cubic La3Sc5O12 (Ia-3d, cubic), (211) surface | r²SCAN | surface energy γ 1.43 J m-2